With r2SCAN meta-GGA, we obtain for MnSn (space group P4/nmm) a cell volume per atom of 19.7 Å³ per atom.